TiNbNi2Si4 (P4mm, tetragonal), neutral silicon vacancy (site 2 of 3), 32 atoms per supercell
functional: r²SCAN
N(E) within ~0.4 eV of E_F: 0.599 states/eV per atom

Re3Cl8F (P1, triclinic), two dopants in close proximity
functional: r2SCAN+rVV10
minimum F–F separation: 2.751 Å

VRh3 (Pm-3m), Y substituting for V, 1 in 8
functional: r2SCAN+SOC
N(E) within ~0.4 eV of E_F: 0.698 states/eV per atom

NiCu2Al2 (Cm, monoclinic), (010)-oriented surface, film thickness 5.3 Å
functional: vdW-DF3-opt2
remark: doubtful
N(E) within ~0.2 eV of E_F: 0.384 states/eV per atom

CrAl4, slab cut parallel to the (101) plane, film thickness ca. 12 Å, Miller indices {215} referred to the underlying tetragonal lattice
functional: PBEsol+DMFT
maximum long-time d-shell magnetic moment in the paramagnetic phase: 2.450 μB
largest instantaneous d-shell magnetic moment: 3.014 μB

RbSbO2 (C2/c)
functional: HSE12s+SOC
theoretical smallest direct gap: 3.331 eV

Pt7Sn3 (C2/m), (100) surface, 15.2 Å film
functional: PBEsol
theoretical bandgap energy: 0.00 eV

MgLaPt4Al2 (R-3m)
functional: MS-B86bl
N(E) within ~0.4 eV of E_F: 0.365 states/eV per atom

NbW3Se5Te3 (P1, triclinic), sulfur substituting for selenium (site 5 of 5), 1-in-10 replacement
functional: r2SCAN+rVV10
a: 3.419 Å
b-axis lattice constant: 5.926 Å
cell length c: 13.87 Å
mean dopant-site bond length (CN = 3): 2.434 Å
relative change in volume per atom: -0.658 %

InGa3P3Sb (P3m1, trigonal), (11-20)-oriented surface, film thickness 4.0 Å
functional: mBEEF
electron affinity χ: 3.81 eV

Sc4O (Pm-3m, cubic), neutral scandium vacancy (14-fold site), 35 atoms per supercell
functional: r2SCAN+D3(BJ)-ATM
N(E) within ~0.4 eV of E_F: 1.268 states/eV per atom

W6Si3C2N (P2, monoclinic)
functional: r²SCAN
shear sound speed (polycrystalline): 2.798 km/s
Debye characteristic temperature from elastic data: 397.3 K

Ca2Ni4InSi3 (P-4m2, tetragonal), neutral calcium vacancy, 30-atom host supercell, chemical potentials taken from the elemental phases
functional: AM05
remark: doubtful: it includes the strain energy of another functional's geometry
formation energy: 3.94 eV

Zr3Ag (Pm-3n, cubic)
functional: HSE06
N(E) within ~0.4 eV of E_F: 0.833 states/eV per atom

Sc3Hf2N4 (C2/m, monoclinic), (001)-oriented surface, film thickness 20.2 Å
functional: HSE06
electron work function: 3.70 eV

Hf2VRh5 (Pbam, orthorhombic)
functional: TASK
N(E) within ~0.4 eV of E_F: 0.603 states/eV per atom